Computed values

C14H14N4Se4 (P-1, triclinic) | LDA (remark: doubtful: the gap is so narrow that the bands may be crossed or inverted) | calculated smallest direct gap: 0.058 eV